When an O atom (of a hydroxyl; neighbours Ga at 1.93 Å (which has 4 O), Zn at 2.00 Å (4 O), Ga at 2.29 Å (5 O); H at 0.968 Å; 0.97 Å from the defect) at interstitial H (charge +1; as a hydroxyl; nearest metals Ga at 2.5 Å, Zn at 2.5 Å, Ga at 2.7 Å, Ga at 3.4 Å and In at 3.4 Å) in amorphous InGaZnO4 (cooled at 270 K/ps) is calculated with HSE06 ΔSCF on r2SCAN geometries (remark: a learned potential made the glass; without the cell's charged background, about 0.2 eV higher per unit of positive charge), the oxygen 1s core-level binding energy minus its mean value in the film without defects is 2.49 eV.
We ran PBEsol ΔSCF on HSE06 geometries on an O atom (bonded to 1 Zn at 1.96 Å and 2 Hf at 2.05 to 2.24 Å; 0.1 Å into the amorphous InGaZn4O7 from the interface) in a stack of a-HfO2 on a-InGaZn4O7 (remark: atoms' shifts narrowly missed their lab check; one small model of the interface) and found that its O 1s binding energy shift relative to the average inside the amorphous InGaZn4O7 is -0.71 eV, its O 1s XPS shift (initial-state part, referenced to the average peak position inside the amorphous InGaZn4O7 film) is -0.82 eV and its electronic relaxation contribution to the O 1s BE shift from the average over interior oxygen atoms of the amorphous InGaZn4O7 is 0.11 eV.
We ran r2SCAN ΔSCF on an O atom (bonded to 3 Hf at 2.07 to 2.19 Å; 4.3 Å into the amorphous HfO2 from the electrode's outer plane) in a stack of a-HfO2/a-SiO2 MIM structure (TiN(001) electrodes, added O dose of 1.7 × 10¹⁴ atoms/cm²) (remark: atoms' shifts narrowly missed their lab check; one small model of the interface; the shift's zero is unsure by a few tenths of an eV) and found that its O 1s binding energy shift relative to the average in amorphous HfO2 at 3 to 5.5 Å from the metal is 0.06 eV.
We ran PBEsol ΔSCF on HSE06 geometries on an O atom (bonded to 1 H at 0.97 Å, 1 Ga at 1.86 Å and 1 Al at 2.06 Å; bonded to the added H; 0.7 Å into the amorphous InGaZnO4 from the interface) at an O vacancy with added 2 H (charge +4; 1.8 Å into the amorphous InGaZnO4 from the interface) in a stack of a-Al2O3 on a-InGaZnO4 (remark: atoms' shifts narrowly missed their lab check; one small model of the interface; includes a wider rearrangement of the stack; atoms move off their sites; the passivant doesn't stay bonded at the defect; the defect has rebonded away from its first site) and found that its change in the same atom's O 1s binding energy on introducing the defect is 3.06 eV, its ΔE_B^initial(O 1s) vs. the same atom without the defect is 2.53 eV and its final-state term of ΔE_B(O 1s) relative to the same atom in the defect-free model is 0.53 eV.